First-principles data

Q: What does PBE+D3(BJ) give for a 2D sheet of WSSe (P-3m1) (2 layers thick)?
A: The mean electron mass is 0.58 m_e.

Task: estimate the DFT-LDA result for BaSc2HfO6 (Pmc21).
Answer: mean electron mass 1.30 m_e